fluorine–potassium neutral-atom pair in isolation, lowest electronic state found, relative to the separate atoms
functional: scalar-relativistic Hartree-Fock
remark: not checked against measurements
pair potential V(r) at r = 0.9 Å: 53.25 eV
pair potential V(r) at r = 1 Å: 34.60 eV
pair potential V(r) at r = 1.1 Å: 23.42 eV
pair potential V(r) at r = 1.2 Å: 16.00 eV
pair potential V(r) at r = 1.3 Å: 10.53 eV
pair potential V(r) at r = 1.4 Å: 6.290 eV

an isolated pair of neutral Fe and Ba atoms, lowest electronic state found, relative to the separate atoms
functional: scalar-relativistic r2SCAN
remark: not checked against measurements
pair potential V(r) at r = 1.3 Å: 33.30 eV
pair potential V(r) at r = 1.4 Å: 20.17 eV
pair potential V(r) at r = 1.5 Å: 11.91 eV
pair potential V(r) at r = 1.6 Å: 6.804 eV
pair potential V(r) at r = 1.8 Å: 1.272 eV
pair potential V(r) at r = 2 Å: -0.469 eV

indium–tantalum neutral-atom pair in isolation, lowest electronic state found, relative to the separate atoms
functional: scalar-relativistic Hartree-Fock
remark: not checked against measurements; lacks spin-orbit coupling, which matters here
pair potential V(r) at r = 1.8 Å: 11.89 eV
pair potential V(r) at r = 2 Å: 5.179 eV
pair potential V(r) at r = 2.2 Å: 1.853 eV
pair potential V(r) at r = 2.4 Å: 0.317 eV
pair potential V(r) at r = 2.6 Å: -0.309 eV

an isolated pair of neutral Li and Ge atoms, lowest electronic state found, relative to the separate atoms
functional: scalar-relativistic PBE0
remark: not checked against measurements
pair potential V(r) at r = 0.3 Å: 794.4 eV
pair potential V(r) at r = 0.35 Å: 552.1 eV
pair potential V(r) at r = 0.4 Å: 401.1 eV
pair potential V(r) at r = 0.45 Å: 300.1 eV
pair potential V(r) at r = 0.5 Å: 227.6 eV
pair potential V(r) at r = 0.6 Å: 132.8 eV

helium–cobalt neutral-atom pair in isolation, lowest electronic state found, relative to the separate atoms
functional: scalar-relativistic MP2
remark: not checked against measurements
pair potential V(r) at r = 0.6 Å: 67.08 eV
pair potential V(r) at r = 0.7 Å: 39.36 eV
pair potential V(r) at r = 0.8 Å: 23.34 eV
pair potential V(r) at r = 0.9 Å: 14.18 eV
pair potential V(r) at r = 1 Å: 8.591 eV
pair potential V(r) at r = 1.1 Å: 5.202 eV

niobium–mercury neutral-atom pair in isolation, lowest electronic state found, relative to the separate atoms
functional: scalar-relativistic PBE0
remark: not checked against measurements
pair potential V(r) at r = 1.4 Å: 49.70 eV
pair potential V(r) at r = 1.5 Å: 33.55 eV
pair potential V(r) at r = 1.6 Å: 22.71 eV
pair potential V(r) at r = 1.8 Å: 10.28 eV
pair potential V(r) at r = 2 Å: 4.382 eV
pair potential V(r) at r = 2.2 Å: 1.605 eV

calcium–tin neutral-atom pair in isolation, lowest electronic state found, relative to the separate atoms
functional: scalar-relativistic Hartree-Fock
remark: not checked against measurements
pair potential V(r) at r = 2 Å: 6.028 eV
pair potential V(r) at r = 2.2 Å: 2.775 eV
pair potential V(r) at r = 2.4 Å: 0.785 eV
pair potential V(r) at r = 2.6 Å: -0.311 eV

an isolated pair of neutral Y and Re atoms, lowest electronic state found, relative to the separate atoms
functional: scalar-relativistic r2SCAN
remark: not checked against measurements; lacks spin-orbit coupling, which matters here
pair potential V(r) at r = 1.1 Å: 135.6 eV
pair potential V(r) at r = 1.2 Å: 82.97 eV
pair potential V(r) at r = 1.3 Å: 50.24 eV
pair potential V(r) at r = 1.4 Å: 29.66 eV
pair potential V(r) at r = 1.5 Å: 16.79 eV
pair potential V(r) at r = 1.6 Å: 8.942 eV

fluorine–calcium neutral-atom pair in isolation, lowest electronic state found, relative to the separate atoms
functional: scalar-relativistic LDA
remark: not checked against measurements
pair potential V(r) at r = 0.4 Å: 835.9 eV
pair potential V(r) at r = 0.45 Å: 626.3 eV
pair potential V(r) at r = 0.5 Å: 466.6 eV
pair potential V(r) at r = 0.6 Å: 254.4 eV
pair potential V(r) at r = 0.7 Å: 140.5 eV
pair potential V(r) at r = 0.8 Å: 80.11 eV

an isolated pair of neutral Zr and Tl atoms, lowest electronic state found, relative to the separate atoms
functional: scalar-relativistic MP2
remark: not checked against measurements; lacks spin-orbit coupling, which matters here
pair potential V(r) at r = 1.8 Å: 11.57 eV
pair potential V(r) at r = 2 Å: 4.943 eV
pair potential V(r) at r = 2.4 Å: -0.309 eV

carbon–cobalt neutral-atom pair in isolation, lowest electronic state found, relative to the separate atoms
functional: scalar-relativistic Hartree-Fock
remark: not checked against measurements
pair potential V(r) at r = 1.4 Å: 2.988 eV

oxygen–cadmium neutral-atom pair in isolation, lowest electronic state found, relative to the separate atoms
functional: scalar-relativistic LDA
remark: not checked against measurements
pair potential V(r) at r = 0.5 Å: 774.0 eV
pair potential V(r) at r = 0.6 Å: 423.4 eV
pair potential V(r) at r = 0.7 Å: 241.3 eV
pair potential V(r) at r = 0.8 Å: 142.9 eV
pair potential V(r) at r = 0.9 Å: 86.37 eV
pair potential V(r) at r = 1 Å: 52.24 eV

helium–gold neutral-atom pair in isolation, lowest electronic state found, relative to the separate atoms
functional: scalar-relativistic PBE0
remark: not checked against measurements
pair potential V(r) at r = 0.35 Å: 717.6 eV
pair potential V(r) at r = 0.4 Å: 506.0 eV
pair potential V(r) at r = 0.45 Å: 363.4 eV
pair potential V(r) at r = 0.5 Å: 265.2 eV
pair potential V(r) at r = 0.6 Å: 147.7 eV
pair potential V(r) at r = 0.7 Å: 86.29 eV

carbon–yttrium neutral-atom pair in isolation, lowest electronic state found, relative to the separate atoms
functional: scalar-relativistic Hartree-Fock
remark: not checked against measurements
pair potential V(r) at r = 0.125 Å: 10897.7 eV
pair potential V(r) at r = 0.15 Å: 7861.3 eV
pair potential V(r) at r = 0.2 Å: 4576.0 eV
pair potential V(r) at r = 0.25 Å: 2973.4 eV
pair potential V(r) at r = 0.3 Å: 2006.7 eV
pair potential V(r) at r = 0.35 Å: 1378.9 eV

rhodium–hafnium neutral-atom pair in isolation, lowest electronic state found, relative to the separate atoms
functional: scalar-relativistic Hartree-Fock
remark: not checked against measurements
pair potential V(r) at r = 0.8 Å: 624.2 eV
pair potential V(r) at r = 0.9 Å: 366.2 eV
pair potential V(r) at r = 1 Å: 218.3 eV

boron–carbon neutral-atom pair in isolation, lowest electronic state found, relative to the separate atoms
functional: scalar-relativistic CCSD(T)
remark: not checked against measurements
pair potential V(r) at r = 0.25 Å: 506.6 eV
pair potential V(r) at r = 0.3 Å: 337.4 eV
pair potential V(r) at r = 0.35 Å: 234.3 eV
pair potential V(r) at r = 0.4 Å: 169.0 eV
pair potential V(r) at r = 0.45 Å: 126.1 eV
pair potential V(r) at r = 0.5 Å: 96.71 eV

an isolated pair of neutral Mo and In atoms, lowest electronic state found, relative to the separate atoms
functional: scalar-relativistic Hartree-Fock
remark: not checked against measurements
pair potential V(r) at r = 0.35 Å: 8222.2 eV
pair potential V(r) at r = 0.4 Å: 5638.3 eV
pair potential V(r) at r = 0.45 Å: 4024.0 eV
pair potential V(r) at r = 0.5 Å: 2976.5 eV
pair potential V(r) at r = 0.6 Å: 1716.7 eV
pair potential V(r) at r = 0.7 Å: 1006.8 eV

rubidium–xenon neutral-atom pair in isolation, lowest electronic state found, relative to the separate atoms
functional: scalar-relativistic r2SCAN
remark: not checked against measurements
pair potential V(r) at r = 0.3 Å: 11563.7 eV
pair potential V(r) at r = 0.35 Å: 7908.8 eV
pair potential V(r) at r = 0.4 Å: 5439.1 eV
pair potential V(r) at r = 0.45 Å: 3873.2 eV
pair potential V(r) at r = 0.5 Å: 2863.6 eV
pair potential V(r) at r = 0.6 Å: 1675.5 eV

an isolated pair of neutral Mg and Hf atoms, lowest electronic state found, relative to the separate atoms
functional: scalar-relativistic MP2
remark: not checked against measurements; lacks spin-orbit coupling, which matters here; less sure, as one determinant describes the pair poorly
pair potential V(r) at r = 2.4 Å: 1.034 eV
pair potential V(r) at r = 2.6 Å: 0.838 eV

chromium–rhodium neutral-atom pair in isolation, lowest electronic state found, relative to the separate atoms
functional: scalar-relativistic r2SCAN
remark: not checked against measurements
pair potential V(r) at r = 2 Å: -1.617 eV

yttrium–molybdenum neutral-atom pair in isolation, lowest electronic state found, relative to the separate atoms
functional: scalar-relativistic CCSD(T)
remark: not checked against measurements
pair potential V(r) at r = 1.1 Å: 120.9 eV
pair potential V(r) at r = 1.2 Å: 75.76 eV
pair potential V(r) at r = 1.3 Å: 46.82 eV
pair potential V(r) at r = 1.4 Å: 28.32 eV
pair potential V(r) at r = 1.5 Å: 16.49 eV
pair potential V(r) at r = 1.6 Å: 9.041 eV

yttrium–tin neutral-atom pair in isolation, lowest electronic state found, relative to the separate atoms
functional: scalar-relativistic Hartree-Fock
remark: not checked against measurements
pair potential V(r) at r = 2.2 Å: 2.758 eV
pair potential V(r) at r = 2.4 Å: 0.506 eV
pair potential V(r) at r = 2.6 Å: -0.741 eV

an isolated pair of neutral Be and Ba atoms, lowest electronic state found, relative to the separate atoms
functional: scalar-relativistic Hartree-Fock
remark: not checked against measurements
pair potential V(r) at r = 0.125 Å: 10156.7 eV
pair potential V(r) at r = 0.15 Å: 7420.8 eV
pair potential V(r) at r = 0.2 Å: 4346.3 eV
pair potential V(r) at r = 0.25 Å: 2720.4 eV
pair potential V(r) at r = 0.3 Å: 1801.2 eV
pair potential V(r) at r = 0.35 Å: 1258.4 eV

bromine–gold neutral-atom pair in isolation, lowest electronic state found, relative to the separate atoms
functional: scalar-relativistic MP2
remark: not checked against measurements; less sure, as one determinant describes the pair poorly
pair potential V(r) at r = 0.6 Å: 1731.8 eV
pair potential V(r) at r = 0.7 Å: 994.9 eV

an isolated pair of neutral Be and Cr atoms, lowest electronic state found, relative to the separate atoms
functional: scalar-relativistic ωB97M-V
remark: not checked against measurements
pair potential V(r) at r = 1.3 Å: 6.560 eV
pair potential V(r) at r = 1.4 Å: 4.800 eV
pair potential V(r) at r = 1.5 Å: 3.470 eV
pair potential V(r) at r = 1.6 Å: 2.524 eV
pair potential V(r) at r = 1.8 Å: 0.792 eV
pair potential V(r) at r = 2 Å: -0.068 eV

an isolated pair of neutral Si and I atoms, lowest electronic state found, relative to the separate atoms
functional: scalar-relativistic ωB97M-V
remark: not checked against measurements
pair potential V(r) at r = 0.6 Å: 825.5 eV
pair potential V(r) at r = 0.7 Å: 503.4 eV
pair potential V(r) at r = 0.8 Å: 311.1 eV
pair potential V(r) at r = 0.9 Å: 199.7 eV
pair potential V(r) at r = 1 Å: 133.3 eV
pair potential V(r) at r = 1.1 Å: 91.48 eV

beryllium–neon neutral-atom pair in isolation, lowest electronic state found, relative to the separate atoms
functional: scalar-relativistic MP2
remark: not checked against measurements
pair potential V(r) at r = 2 Å: 0.672 eV
pair potential V(r) at r = 2.2 Å: 0.434 eV
pair potential V(r) at r = 2.4 Å: 0.268 eV
pair potential V(r) at r = 2.6 Å: 0.158 eV
pair potential V(r) at r = 2.8 Å: 0.090 eV
pair potential V(r) at r = 3 Å: 0.048 eV

cadmium–tantalum neutral-atom pair in isolation, lowest electronic state found, relative to the separate atoms
functional: scalar-relativistic CCSD(T)
remark: not checked against measurements; lacks spin-orbit coupling, which matters here
pair potential V(r) at r = 1.8 Å: 10.23 eV
pair potential V(r) at r = 2 Å: 4.848 eV
pair potential V(r) at r = 2.2 Å: 2.099 eV
pair potential V(r) at r = 2.4 Å: 0.757 eV
pair potential V(r) at r = 2.6 Å: 0.136 eV
pair potential V(r) at r = 2.8 Å: -0.116 eV

selenium–xenon neutral-atom pair in isolation, lowest electronic state found, relative to the separate atoms
functional: scalar-relativistic PBE0
remark: not checked against measurements
pair potential V(r) at r = 3.5 Å: 0.008 eV

an isolated pair of neutral Tc and W atoms, lowest electronic state found, relative to the separate atoms
functional: scalar-relativistic LDA
remark: not checked against measurements
pair potential V(r) at r = 0.35 Å: 10580.9 eV
pair potential V(r) at r = 0.4 Å: 7238.5 eV
pair potential V(r) at r = 0.45 Å: 5045.8 eV
pair potential V(r) at r = 0.5 Å: 3545.8 eV
pair potential V(r) at r = 0.6 Å: 1877.6 eV
pair potential V(r) at r = 0.7 Å: 1066.8 eV

rhodium–antimony neutral-atom pair in isolation, lowest electronic state found, relative to the separate atoms
functional: scalar-relativistic PBE0
remark: not checked against measurements
pair potential V(r) at r = 0.8 Å: 635.5 eV
pair potential V(r) at r = 0.9 Å: 399.3 eV
pair potential V(r) at r = 1 Å: 257.3 eV
pair potential V(r) at r = 1.1 Å: 167.5 eV
pair potential V(r) at r = 1.2 Å: 108.3 eV
pair potential V(r) at r = 1.3 Å: 69.25 eV

an isolated pair of neutral Sb and Ba atoms, lowest electronic state found, relative to the separate atoms
functional: scalar-relativistic r2SCAN
remark: not checked against measurements
pair potential V(r) at r = 2.4 Å: -0.263 eV
pair potential V(r) at r = 2.6 Å: -1.388 eV